First-principles data

* low-density a-InGaZnO4 (ρ = 4.75 g/cm³), O atom (bonded to 4 Zn; 3.56 Å from the defect) at interstitial H (charge -1; as a hydroxyl; nearest metals Zn at 2.6 Å, Zn at 2.6 Å, In at 2.7 Å, Ga at 2.8 Å and Ga at 3.1 Å): r2SCAN meta-GGA (remark: not checked against measurements; a learned potential made the glass; metals trap two of the electrons, and in HSE06 such forms are almost never as stable as charge +1; without the cell's charged background, about 0.2 eV higher per unit of positive charge; with the core hole its sign may differ) initial-state O 1s binding-energy shift (relative to its element's mean in the defect-free film) -0.27 eV, initial-state O 1s binding-energy shift (relative to the same atom without the defect) -0.17 eV
* amorphous 4:1:1 indium-gallium-zinc oxide, O atom (bonded to 3 In and 1 Ga; 2.66 Å from the defect) at an O vacancy holding one H (charge +1; as H on metal; the missing O was bonded to 2 In, 1 Ga and 1 Zn; nearest metals Ga at 2.0 Å, Zn at 2.2 Å, In at 2.4 Å, In at 2.6 Å and In at 2.8 Å): r2SCAN meta-GGA (remark: not checked against measurements; a learned potential made the glass; without the cell's charged background, about 0.2 eV higher per unit of positive charge; with the core hole its sign may differ) initial-state O 1s binding-energy shift (relative to its element's mean in the defect-free film) 0.07 eV, initial-state O 1s binding-energy shift (relative to the same atom without the defect) 0.16 eV
* amorphous Ga2O3 (a-Ga2O3), O atom (bonded to 3 Ga; 2.39 Å from the defect) at interstitial H (charge -1; as H on metal; nearest metals Ga at 1.5 Å, Ga at 2.9 Å, Ga at 2.9 Å, Ga at 3.0 Å and Ga at 3.3 Å): r2SCAN meta-GGA (remark: not checked against measurements; a learned potential made the glass; usually not the lowest form at this charge; without the cell's charged background, about 0.2 eV higher per unit of positive charge; with the core hole its sign may differ) initial-state O 1s binding-energy shift (relative to its element's mean in the defect-free film) -0.25 eV, initial-state O 1s binding-energy shift (relative to the same atom without the defect) -0.12 eV
* a-GaZnO (Ga:Zn = 1:2), O atom (bonded to 1 Ga and 2 Zn; to 2 Ga and 2 Zn without the defect; 3.70 Å from the defect) at interstitial H (charge -1; as a hydroxyl; nearest metals Ga at 2.3 Å, Zn at 2.3 Å, Zn at 2.4 Å, Zn at 2.6 Å and Zn at 2.7 Å): r2SCAN meta-GGA (remark: not checked against measurements; a learned potential made the glass; metals trap two of the electrons, and in HSE06 such forms are almost never as stable as charge +1; includes a lasting rearrangement of the glass; without the cell's charged background, about 0.2 eV higher per unit of positive charge; with the core hole its sign may differ) initial-state O 1s binding-energy shift (relative to its element's mean in the defect-free film) -0.29 eV, initial-state O 1s binding-energy shift (relative to the same atom without the defect) -0.50 eV
* amorphous 2:2:1 indium-gallium-zinc oxide, O atom (neighbours Ga at 1.89 Å (which has 4 O), In at 2.13 Å (5 O), In at 2.27 Å (5 O), In at 2.32 Å (5 O)), pristine structure from quench run 7: r2SCAN meta-GGA (remark: not checked against measurements; a learned potential made the glass) initial-state O 1s binding-energy shift (relative to its element's mean in the defect-free film) 0.46 eV
* amorphous 1:3:6 indium-gallium-zinc oxide, O atom (bonded to 1 In and 3 Zn; to 3 Zn without the defect; 3.48 Å from the defect) at interstitial H (charge -1; as a hydroxyl; nearest metals Zn at 2.5 Å, Zn at 2.6 Å, Zn at 2.7 Å, Ga at 2.8 Å and Ga at 2.8 Å): r2SCAN meta-GGA (remark: not checked against measurements; a learned potential made the glass; metals trap two of the electrons, and in HSE06 such forms are almost never as stable as charge +1; without the cell's charged background, about 0.2 eV higher per unit of positive charge; with the core hole its sign may differ) initial-state O 1s binding-energy shift (relative to its element's mean in the defect-free film) -0.26 eV, initial-state O 1s binding-energy shift (relative to the same atom without the defect) -0.01 eV
* amorphous 2:1:1 indium-gallium-zinc oxide, O atom (bonded to 2 In and 1 Ga; 2.44 Å from the defect) at an O vacancy holding two H (charge +2; as one H on metal and a hydroxyl; the missing O was bonded to 4 In; nearest metals In at 2.0 Å, In at 2.3 Å, In at 2.4 Å, In at 2.7 Å and In at 3.6 Å): r2SCAN meta-GGA (remark: not checked against measurements; a learned potential made the glass; without the cell's charged background, about 0.2 eV higher per unit of positive charge; with the core hole its sign may differ) initial-state O 1s binding-energy shift (relative to its element's mean in the defect-free film) 0.07 eV, initial-state O 1s binding-energy shift (relative to the same atom without the defect) 0.37 eV